DFT results

lead at the Σ5 (210)[001] symmetric tilt grain boundary in bcc molybdenum, Γ = 1/0.89 atoms/nm² | DFT-PBEsol (remark: only its sign in r2SCAN was checked against measurements) | Rice-Wang embrittlement energy per solute atom, signed negative for embrittlers and positive for cohesion enhancers, solute not redistributed after cleavage: -1.95 eV
silver solute at the Σ3[1-10](111) symmetrical tilt grain boundary in body-centered cubic tungsten, Γ = 1/0.70 atoms/nm² | DFT-r2SCAN (remark: only its sign was checked against measurements) | ΔW_sep per solute atom (Rice-Wang), solute at the most stable site of either fracture surface, negative for embrittlement: -1.57 eV | change in the Griffith work of interfacial separation due to the solute (most stable site on either fracture surface): -0.36 J m-2